KAg₃GaTa₃O₁₂ [P2₁/m, monoclinic], (001) surface plane by DFT-PBEsol => surface energy 0.63 J/m^2
TaW₂Mo₂ [P4/nmm, tetragonal], (001) surface plane by DFT-r2SCAN => surface energy 3.69 J/m^2